VReAs [#129] was studied in DFT-r2SCAN (remark: doubtful: two programs disagree under PBEsol), where its lattice parameter c equals 5.999 angstrom.